{"formula": "RhTe(10-10)/ScAlO3(100) stack", "xc": "r2SCAN+rVV10", "shortest distance across [Å]": 2.84, "interface dipole [eV]": -0.123}